TiTaCr4 [F-43m], Zr substituting for Ti, 1 in 4 | DFT-HSE06 | substitution energy: 0.60 eV